DFT results

Crystal & Case & Theory & Remark & Minimum Ru–Ru bond length [angstrom] & Longest Ru–Ru bond [angstrom] & Surface–adsorbate Ru–N bond length [angstrom] \\
\hline
Ru(0001) surface with a 1/4 ML p(2×2) oxygen adlayer in hcp hollow sites & surface Ru atom (bonded to 9 Ru, and to N of the adsorbate; 1.1 Å below the adsorbate-free surface's top heavy atom) beside reacted SiH2(NHtBu)2 (split into C8H20N2Si (on O and Ru) and 2 × H (on Ru)), surface concentration Γ = 0.57 nm⁻² & r2SCAN+rVV10 & other products may be lower & 2.59 & 2.81 & 2.28 \\